First-principles data

Compound; Symmetry; Theory; Remark; Surface energy [J/m²]
La12Ag3InGe4S28(0001) slab; P3; r²SCAN; may be polar; 0.6